{"formula": "C4F6", "sg": "R-3m", "xc": "rVV10", "remark": "doubtful: two programs disagree under rVV10", "atomic volume [Å³ per atom]": 13.3}